Simulation summary

Formula & System & Theory & Remark & Result \\
\hline
the first intermediate in the aqueous cleavage of the Si-O bond of Si(CH3)2(OH)-OSiH3 (a cluster model of a low-k organosilicate) by H2PO4⁻ & 3 further explicit waters, etchant at 1 mol/L, associative path; at this point: adduct & B3LYP-D4/C-PCM & - & silicon–oxygen separation along the bond to the leaving group 1.796 Å \\
first intermediate in the aqueous cleavage of the Si-O bond of Si(CH3)(OH)2-OSi(OH)3 (a cluster model of a low-k organosilicate) by H3PO4 with H3O⁺ & 3 further explicit waters, etchant at 1 mol/L, its parts already together, associative path; at this point: adduct & B3LYP-D4/C-PCM & - & silicon–oxygen separation along the bond to the leaving group 1.646 Å \\
second TS of hydrolytic Si–O bond scission by H2O in aqueous Si(OSiH$_{3}$)F$_{2}$-OSiH$_{3}$ (a molecular model of SiO$_{2}$) & 4 further explicit waters, in pure water, associative path; at this point: H transfer & B3LYP-D4/C-PCM & - & silicon–oxygen separation along the bond to the leaving group 1.658 Å; magnitude of the imaginary vibrational frequency 473 cm-1 \\
first intermediate in the cleavage of the Si–O bond of the SiO$_{2}$ cluster model SiF$_{3}$-OSi(OH)$_{3}$ by HF$_{2}$⁻ in water & 6 further explicit waters, etchant at 1 mol/L, associative path; at this point: adduct & B3LYP-D4/C-PCM & - & silicon–oxygen separation along the bond to the leaving group 1.636 Å \\
the second intermediate in the aqueous cleavage of the Si-O bond of SiF3-OAl(OH)2(H2O) (a cluster model of a silicate of Al) by H3PO4 & 3 further explicit waters, etchant at 1 mol/L, associative path; at this point: adduct & B3LYP-D4/C-PCM & - & silicon–oxygen separation along the bond to the leaving group 1.782 Å \\
fourth transition state in the aqueous cleavage of the Si-O bond of SiF3-OH by water (helped by H3PO4) & 3 further explicit waters, etchant at 1 mol/L, associative path; at this point: Si-O breaks & B3LYP-D4/C-PCM & - & silicon–oxygen separation along the bond to the leaving group 2.195 Å; magnitude of the imaginary vibrational frequency 135 cm-1 \\
intermediate in the aqueous cleavage of the Si-O bond of Si(CH3)(OH)2-OSiH3 (a cluster model of a low-k organosilicate) by H3PO4 & 6 further explicit waters, etchant at 1 mol/L, associative path; at this point: adduct & B3LYP-D4/C-PCM & a structure keeps a stray imaginary mode & silicon–oxygen separation along the bond to the leaving group 2.053 Å \\
the first intermediate in the aqueous cleavage of the Si-O bond of SiF3-OSn(OH)3 (a cluster model of a silicate of Sn) by HF2⁻ & 3 further explicit waters, etchant at 1 mol/L, associative path; at this point: adduct & B3LYP-D4/C-PCM & - & silicon–oxygen separation along the bond to the leaving group 1.616 Å \\
first intermediate in the aqueous cleavage of the Si-O bond of Si(CH3)F2-OSiH3 (a cluster model of a low-k organosilicate) by water (helped by H3PO4) & 3 further explicit waters, etchant at 1 mol/L, associative path; at this point: adduct & B3LYP-D4/C-PCM & - & silicon–oxygen separation along the bond to the leaving group 1.682 Å \\
second transition state in the aqueous cleavage of the Si-O bond of Si(CF3)(OH)2-OSiH3 (a cluster model of a low-k film or a silane's monolayer) by water & 3 further explicit waters, in pure water, associative path; at this point: H transfer & B3LYP-D4/C-PCM & - & silicon–oxygen separation along the bond to the leaving group 1.662 Å; magnitude of the imaginary vibrational frequency 441 cm-1 \\
gas-phase reaction Si(OCH3)3(CH2CH2CH3) + Si(OH)(OSiH3)3 → Si(OH)(OCH3)2(CH2CH2CH3) + Si(OCH3)(OSiH3)3 & second reactant: a molecular model of a lone silanol; surface modeled: silica & ωB97X-D3(BJ) & - & Si-O distance (new bond, first product) 1.64 Å; Mayer bond order of the first product's new silicon–oxygen bond 1.27; charge on Si in the first product from Hirshfeld population analysis 0.51 e; length of the newly formed Si–O bond in the second product 1.62 Å; second-product Mayer bond order for the newly created Si–O bond 1.24; q(Si) (Hirshfeld, reaction site, second product) 0.60 e \\
the gas-phase protolysis Si(CH3)2(OH)2 + H2O → Si(CH3)(OH)3 + CH4 & - & ωB97X-D3(BJ) & - & Si-O distance (new bond, first product) 1.65 Å; Mayer bond order of the first product's new silicon–oxygen bond 1.21; charge on Si in the first product from Hirshfeld population analysis 0.52 e; length of the newly formed H–C bond in the second product 1.10 Å; second-product Mayer bond order for the newly created H–C bond 1.00 \\